| Crystal | Space group | System | Functional | Result |
|---|---|---|---|---|
| magnesium tungsten oxide (Mg3WO6) | R-3, No. 148 | - | r2SCAN | shear modulus 74 GPa; Young's modulus 191 GPa |
| bismuth vanadium oxide (Bi3VO7) | P-1, No. 2 | - | evGW0 | calculated band gap 4.68 eV |
| CdSiN2 | Pna21, No. 33 | - | r2SCAN | electronic permittivity by r2SCAN 5.25 |
| tetragonal CaTiO3 | I4/mcm | (100) surface | r2SCAN | adsorption energy of H on an anion 0.24 eV |